Simulation summary

According to r²SCAN+rVV10, CoNb2S6 [P-1] (at 600 K) has an intragrain lattice thermal conductivity along a for a grain size of 100 nm of 1.0 W/m-K, a b-axis κ_ph within one 100 nm crystallite of 7.1 W/m-K and a lattice thermal conductivity along the c axis within a single 100 nm grain of 3.2 W/m-K.